Computed values

r2SCAN on HSE06 geometries predicts that the complex formed by a magnesium dopant on a boron site and a magnesium dopant on a boron site in zinc blende boron nitride (charge -1, spin 1/2, about C2v symmetry, nucleus: B with 4 N at 1.53 to 1.58 Å, 4.05 Å from the atom with the most spin, mean of 2 alike) (remark: in a test radical the isotropic part was over 25% off the all-electron value) has an isotropic ¹¹B hyperfine coupling a of -3.65 MHz and an axial ¹¹B hyperfine coupling b (A∥ = a + 2b) of 1.08 MHz.